DFT results

According to SCAN, InGaAsN (space group Pmm2) has a D(E) averaged from about 0.4 eV below to about 0.4 eV above EF of 0.231 states/eV per atom.
According to DFT (PBE), a sheet of ZrTiSe4 has a workfunction of 5.3 eV.
According to r2SCAN meta-GGA, an As substitutional on C (AsC) (next to 4 Si) in ordered Sn0.125Si0.875C (space group F-43m) (As doping level: 3.12%) has a lattice constant a of 8.956 angstrom, a doped-site bond distance d_avg, averaged over the 4 nearest neighbours of 2.251 angstrom and a relative variation of the volume per atom of 2.153 %.
According to DFT (PBE), a (010)-oriented ordered Ga0.25Al0.75 surface (space group C2/m) (14.6 Å thin film) has a workfunction of 4.1 eV.